First-principles data

formula & symmetry & case & method & remark & maximum zone-center phonon frequency (no LO-TO splitting) [cm-1] & experiment \\
\hline
MnRhCoSi & F-43m, #216 & - & PBEsol & without LO-TO splitting & 288 & - \\
Mn4Rh4BiSb3 & P-43m & - & r2SCAN & without LO-TO splitting & 212 & - \\
GaBiS$_2$ & P2/c, #13 & - & PET-OMat-S (machine-learned potential) & without LO-TO splitting & 337 & - \\
Nb$_2$MoZn & P4/mmm, #123 & - & HSE06 & without LO-TO splitting & 259 & - \\
MnCoAl & P4/nmm, #129 & - & PET-OMat-S (machine-learned potential) & without LO-TO splitting & 348 & - \\
PdAu$_2$Zn$_2$ & R-3m, #166 & pressure: 4.5 GPa & PBEsol & without LO-TO splitting & 196 & - \\
K$_4$SeTe & P4/mmm, #123 & - & r2SCAN & without LO-TO splitting & 147 & - \\
BaSr$_2$Te$_3$ & P-3m1, #164 & - & r2SCAN & without LO-TO splitting & 150 & - \\
W$_2$TiSiC$_4$ & P3m1, #156 & - & HISS & without LO-TO splitting & 779 & - \\
Cr$_3$N$_2$ & R-3m, #166 & - & HSE06 & without LO-TO splitting & 677 & - \\
tetragonal rutile VO$_2$ & - & under uniaxial strain of -1% in the [110] direction & r2SCAN & without LO-TO splitting & 660 & unstrained VO2 (low-temperature phase, P21/c): highest zone-centre phonon 710 cm⁻¹ (infrared-active, E perpendicular to a_m, infrared spectroscopy) \\
NaSe & P63/mmc & - & PBEsol & without LO-TO splitting & 243 & - \\
In2Se & R-3m & on the lattice of In2S & r2SCAN & without LO-TO splitting & 160 & - \\
HfZrInN & P-3m1, #164 & - & PBEsol & without LO-TO splitting & 535 & - \\
rock-salt YN & - & under uniaxial strain of +1.5% in the [001] direction & PET-OMAD-S (machine-learned potential) & without LO-TO splitting & 249 & - \\
WIr$_2$In & P4/mmm, #123 & - & HSE12s+SOC & without LO-TO splitting & 210 & - \\
Li$_2$TlPO$_4$ & I-42m, #121 & under uniaxial strain of -1.5% in the [100] direction & r2SCAN & without LO-TO splitting & 985 & - \\
La3YS6 & P3m1 & -0.5% biaxial strain in the (11-20) plane & PBEsol & without LO-TO splitting & 296 & - \\
Ti$_2$Te$_3$ & R-3m, #166 & - & r²SCAN+rVV10 & without LO-TO splitting & 253 & - \\
WAu$_4$ & R-3m, #166 & - & PET-OMat-S (machine-learned potential) & without LO-TO splitting & 163 & - \\
ZrVAs & I4/mmm, #139 & - & r2SCAN & without LO-TO splitting & 303 & - \\
fluorite-type AuAl$_2$ & - & -1.5% equibiaxial strain in (111) & PBEsol & without LO-TO splitting & 276 & - \\
Pb6SSe5 & C2/m & - & r2SCAN & without LO-TO splitting & 166 & - \\
Sr2As2O2Te3 & C2/m & - & HSE06 & without LO-TO splitting & 675 & - \\